Calculations on O (interstitial) at a grain boundary in NiAl (CsCl prototype, asymmetric Σ75, (3 -4 0)/(2 -11 10), 52.2°) (site ranked 100 of 141 from the most stable by a learned potential, 0.81 solute atoms per nm²) with DFT-PBEsol (remark: not checked against measurements; counted from an added atom in the bulk, though it's lower there on a host's site; may depend on the cell's size) yield a segregation energy from an interstitial site in bulk NiAl (negative if bound) of -0.21 eV.

With RPBE, we obtain for O interstitial at the NiAl(110)/wurtzite AlN(000-1) CSL interface with N-terminated AlN (one solute atom per 0.93 nm², matched at 8:11 surface cells, rotated by 12.4°, AlN strained by 3.7% and -2.7%) (remark: not checked against measurements; an idealized interface, with no sites tried inside the AlN) a segregation energy for the energetically preferred site, interstitial solute in bulk NiAl as reference (negative = stable segregation) of -2.78 eV.